Simulation summary

Calculations on rhombohedral lutetium fluoride (space group R3̄c) with HSE06 hybrid DFT yield a theoretical bandgap energy of 9.22 eV.

With DFT (PBEsol), we obtain for NiMn2F6 (space group P-421m) a net magnetization of 0.00 μB per atom.

Calculations on ilmenite-type MnCoO₃ with r²SCAN+rVV10 yield a V/N of 9.4 Å^3/atom.

With r2SCAN meta-GGA, we obtain for cubic intermetallic Ta₂VRe (space group Fm3̄m) a net magnetization of 0.20 μB per atom.

Calculations on tetragonal thorium iron boride ThFe₂B₂ (space group I4/mmm) with DFT (PBEsol) yield a density of 9.66 g/cm³ and a total density of states (TDOS) at EF of 0.80 per eV per atom.

Calculations on Ca3CSb (space group Pm-3m) with DFT (PBE) yield a density of 3.41 g/cm³, a decomposition energy (negative if stable) of 160 meV per atom, a cohesion energy of 3.64 eV per atom and a total density of states (TDOS) at EF of 0.68 per eV per atom.

Calculations on half-Heusler IrZrSb with r²SCAN+D3 yield a formation energy of -1.11 eV per atom.

Calculations on orthorhombic cesium cobalt telluride CsCo₂Te₂ (space group Cmmm) (double counting: fixed, kelvin: 600) with PBEsol+DMFT at 600 K with a fixed double counting, paramagnetic yield an energy gap from paramagnetic DMFT of 0.0 eV, a DMFT mass renormalization of 3.6, a Sommerfeld constant per formula unit calculated within DMFT of 60.5 mJ/(mol K²), a DMFT long-time local moment along one axis in the paramagnetic state, maximum over sites of 1.4 Bohr magnetons and a largest DMFT instantaneous on-site magnetic moment (z component) of 1.82 Bohr magnetons.

Calculations on perovskite calcium ferrate(IV) (space group Pnma) with r²SCAN+rVV10 yield a density of 4.58 g/cm³, a decomposition energy (negative if stable) of -40 meV per atom, a cohesion energy of 5.48 eV per atom and a total density of states (TDOS) at EF of 0.18 per eV per atom.

Calculations on triclinic lutetium copper tungsten oxide LuCuW₂O₈ (space group P1̄) (temperature: 1200) with PET-MAD corrected by r²SCAN, by classical dynamics at 300 K yield a linear thermal expansivity at 300 K by molecular dynamics using an interatomic potential corrected by density functional theory of 2.2 10⁻⁶/K.

Calculations on Rb7V2Cl4F7 (space group I4/mmm) with r²SCAN+U yield a maximum atomic magnetic moment μ_max of 2.25 Bohr magnetons, a Js of 0.00 T and a lowest energy among non-FM spin configurations, referenced to FM of -17 meV per magnetic atom.

With r2SCAN meta-GGA, we obtain for Ta3NbCoOs3 (space group R-3m) a V/N of 15.7 Å^3/atom.

Calculations on monoclinic RuOF₂ (space group C2/m) with r²SCAN+rVV10 yield a maximum atomic magnetic moment μ_max of 1.04 Bohr magnetons, a Js of 0.04 T, an abs((N_↑ − N_↓)/(N_↑ + N_↓)) at EF of 6 % and a lowest energy among non-FM spin configurations, referenced to FM of -97 meV per magnetic atom.

With r2SCAN meta-GGA, we obtain for ErPd2Sn (space group Fm-3m) a formation energy of -0.92 eV per atom.

With DFT (PBE), we obtain for tetragonal sodium copper manganese sulfide Na₃CuMn₂S₄ (space group I4̄2m) a formation energy of -0.73 eV per atom.

Calculations on tetragonal actinium manganese arsenide AcMnAs₂ (space group P4/nmm) with r2SCAN meta-GGA yield a maximum atomic magnetic moment μ_max of 3.86 Bohr magnetons, a Js of 0.00 T, an abs((N_↑ − N_↓)/(N_↑ + N_↓)) at EF of 0.0 % and a lowest energy among non-FM spin configurations, referenced to FM of -53 meV per magnetic atom.